First-principles data

Formula & Symmetry & Case & Method & Vacuum work function [eV] \\
\hline
MnFe$_2$B$_4$ & No. 71 & (114) facet & r²SCAN & 4.6 \\
RuIr$_2$Si$_2$ & No. 164 & (10-12) facet & r²SCAN & 5.0 \\
HoIn & No. 221 & (210) facet & GGA-PBEsol & 3.6 \\
Sc$_3$SbTe$_2$ & No. 63 & (311) facet & r2SCAN+rVV10 & 3.0 \\
Mn$_{13}$Fe$_2$ & No. 2 & (10-1) facet & r²SCAN & 3.6 \\
Mo$_5$Ge$_3$ & No. 140 & (100) facet & r²SCAN & 4.0 \\
Pt$_3$Be$_2$ & No. 164 & (21-32) facet & r²SCAN & 5.0 \\
ScTi$_4$N$_6$ & No. 63 & (132) facet & r²SCAN & 2.6 \\